Si dangling-bond defect of the N_2O≡Si type near the interface of Si2N2O on Si(001), 3.5 Å into the amorphous Si2N2O from interface 1, total charge 0, reaction: Si• + HCl → Si-Cl + H
functional: HISS
remark: one path at one site in one model; an end point may not be fully relaxed; the products have a lower arrangement; not checked against measurements
energy of the final state with respect to the neutral dangling bond plus free HCl: 1.25 eV

Si dangling bond with two Si and one O back bonds near the Si(001)/Al2O3 interface, 0.6 Å into the Si from interface 1, the upper (001) face of Si against Al2O3, total charge 0, reaction: Si• + HCl → Si-Cl + H
functional: HSE06
remark: one path at one site in one model; the released atom ends up bonded, not free; the products have a lower arrangement; not checked against measurements
energy of the final state with respect to the neutral dangling bond plus free HCl: 0.48 eV